Computed values

| compound | space group | case | method | remark | result |
|---|---|---|---|---|---|
| AgO₄PZn | I-4 | - | hybrid DFT (HSE06) | doubtful: two programs disagree under PBEsol | lattice constant c 8.189 Å |
| InVW | P3m1 | - | TPSS | - | volume 16.3 Å³/atom |
| Au₅CaGa₂ | Immm | - | rev-vdW-DF2 | doubtful: it includes the strain energy of another functional's geometry | energy of formation -0.36 eV/atom |
| B₂FePd | Imma | on the lattice of FeNiB2 | DFT-PBEsol | - | density of states within about 0.2 eV of the Fermi level 0.443 states/eV per atom; spin polarisation near the Fermi level -31.36 %; largest spin moment on one atom 0.673 μB |
| FePd2Zn | I4/mmm | spins parallel | DFT (r2SCAN) | - | density of states within about 0.4 eV of the Fermi level 0.542 states/eV per atom; spin polarisation near the Fermi level -66.83 %; largest spin moment on one atom 3.390 μB |
| MoSi₄Ta₂Ti | Pmm2 | +1% uniaxial strain along [010], other dimensions held | TM | - | density of states within about 0.2 eV of the Fermi level 0.419 states/eV per atom |
| Nb2Ge | I4/mmm | - | DFT-PBEsol | - | bulk modulus 185 GPa |
| CFe₂LaZn₂ | P4/mmm | on the lattice of LaRu2Zn2C | DFT (r2SCAN) | - | elastic constant C44 67.85 GPa; largest spin moment on one atom 2.654 μB |
| TiMnPdCd | Pmmm | - | PET-OMat-S (machine-learned potential) | doubtful: it relaxed to a cell whose proportions differ from the given one's by over 8% | volume 15.8 Å³/atom |
| Pt₃Zn₄ | R-3m | - | SevenNet-l3i5 (machine-learned potential) | - | shear modulus (Hill average) 21.87 GPa; Young's modulus (Hill average) 62.42 GPa; elastic constant C11 183.8 GPa; elastic constant C12 145.7 GPa; elastic constant C13 105.6 GPa; elastic constant C33 203.7 GPa |
| CdSn2ZnO4 | Cmmm | - | DFT (LDA) | - | volume 13.7 Å³/atom |
| MnN₂Se₂ | P-3m1 | - | rev-vdW-DF2 | - | density of states within about 0.2 eV of the Fermi level 0.259 states/eV per atom; spin polarisation near the Fermi level -48.93 %; largest spin moment on one atom 2.720 μB; magnetocrystalline anisotropy (positive for an easy axis) 0.017 meV/atom; magnetocrystalline anisotropy per volume (positive for an easy axis) 0.135 MJ/m³; orbital moment of the most magnetic element 0.029 μB |
| Co₅Mo | Cmmm | - | SOGGA | - | net moment 0.71 μB/atom |
| Br₆HfLi₂ | P-31m | - | MACE-MPA-0+D3(BJ) (machine-learned potential) | without LO-TO splitting | top optical phonon 304 cm-1 |
| CoIr₂Nb | Cmcm | - | DFT (LDA) | - | density of states within about 0.2 eV of the Fermi level 0.563 states/eV per atom |
| GePdTe₃ | C2/m | - | r2SCAN+rVV10 | - | volume 30.3 Å³/atom |